First-principles data

crystal	symmetry	case	measured	functional	remark	result
Sc2HfLi	P4/mmm	-	-	DFT-PBEsol	-	mean atomic volume 22.2 Å³/atom
TiMo3	Fm-3m	-	-	DFT-r2SCAN	-	density 8.959 g/cm³; avg. NN distance rNN 2.724 angstrom; cell parameter a 6.290 angstrom; average distance from the Ti site to its 8 nearest neighbors 2.724 angstrom
Hf4CN3	Pmmm	-	-	TM	-	mean atomic volume 11.7 Å³/atom
barium gold phosphide BaAu2P4	Fddd	-	-	DFT-r2SCAN	-	theoretical smallest direct gap 0.885 eV
Cd8S6TeSe	Pm	-	-	DFT-PBEsol	doubtful	εs 10.3
scheelite lutetium niobate	-	-	LuNbO4 (C2/c): static permittivity 17.4 (ceramic, microwave frequency (GHz))	DFT-r2SCAN	-	εs 20.4
barium titanium telluride Ba3Ti2Te6	I4/mmm	-	-	DFT-PBEsol	-	electronic DOS in a window of about ±0.4 eV centered on the Fermi energy 0.746 states/eV per atom; DOS spin polarization near EF 50.27 %; shear modulus (VRH average) 13.38 GPa; Young's modulus (Voigt–Reuss–Hill average) 35.72 GPa; C11 64.04 GPa; C12 33.79 GPa
intermetallic V2In	I4/mmm	-	-	DFT-r2SCAN	-	electronic DOS in a window of about ±0.2 eV centered on the Fermi energy 0.638 states/eV per atom; mean Fermi velocity ⟨vF⟩ 3.804 10⁵ m/s; ħω_p (directional average) 4.199 eV; Drude plasma frequency for light polarized in the basal plane 4.907 eV; ⟨ρλ⟩ (orientational average) 12.14 10⁻¹⁶ Ω m²; resistivity–mean free path product in the basal plane 8.852 10⁻¹⁶ Ω m²
manganese zinc telluride MnZn3Te4	P-42m	biaxially strained by -0.8% in the (110) plane	-	DFT-PBEsol	-	mean atomic volume 28.0 Å³/atom
BTe	P-3m1	-	-	PBEsol+D3(BJ)	-	softest optical mode frequency at q = 0 (negative if unstable) 92.14 1/cm
beta-strontium bromide	Fm-3m	-	-	revPBE0	without LO-TO splitting	highest Γ-point phonon frequency 106 1/cm
intermetallic Sc2ZrPd3	P4/mmm	-	-	MACE-MPA-0 (machine-learned potential)	-	bulk modulus K 109 GPa